DFT results

With r2SCAN, we obtain for Li7Pd5 (space group C2/m) a bulk modulus B of 63 GPa.
With r2SCAN+rVV10, we obtain for Bi2GaLa(20-21) surface (space group P6/mmm, no. 191) a surface formation energy of 0.84 J/m².